TiN on a 1.8 nm/0.5 nm HfO₂/SiO₂ gate dielectric (3 O-plane N, 4 contact-plane W); DFT-PBEsol; work of separation: 7.43 J/m²